Computed values

| Crystal | Symmetry | Case | Method | Remark | Result |
|---|---|---|---|---|---|
| trigonal Ta2Nb3C2N3 | P3m1 | - | HSE06 hybrid DFT | - | electronic density of states near the Fermi level (within about 0.4 eV) 0.361 states/eV per atom |
| tetragonal Y5PdCu4 | P4/mmm | neutral V_Y center (site 3 of 3), vs. pure elements, 40 atoms/cell | N12 | doubtful: it includes the strain energy of another functional's geometry | defect formation energy 2.7 eV |
| AgCuIn2S4 | I-42m | (100) surface, 14.1 Å film | DFT (PBEsol) | - | calculated energy band gap 0.4 eV |
| rhombohedral Cr2AlC | R3m | (11-20) face, 7.0 Å thick film | HISS | - | electronic density of states near the Fermi level (within about 0.2 eV) 0.144 states/eV per atom; spin polarization near the Fermi level -7.19 %; maximum local spin moment 2.794 μ_B |
| trigonal TaSi2 | P3_112 | Ir_Si center, substituted fraction x = 1/18 | DFT-LDA | doubtful: it includes the strain energy of another functional's geometry | energy of substitution 1.3 eV |
| tetragonal AgHg2TlS4 | I-42m | Cd_Hg center, substituted fraction x = 1/8 | r²SCAN+rVV10 | - | calculated gap between the highest occupied and lowest unoccupied levels 0.000 eV |
| tetragonal Ba2Ti5O9 | P4/mmm | neutral V_Ba center, simulation box of 32 atoms | DFT (PBEsol) | - | electronic density of states near the Fermi level (within about 0.4 eV) 0.359 states/eV per atom |
| cubic ZrCu2Zn | Fm-3m | (110) face, 4.3 Å thick film | WC | doubtful: it includes the strain energy of another functional's geometry | surface energy γ 2.1 J/m² |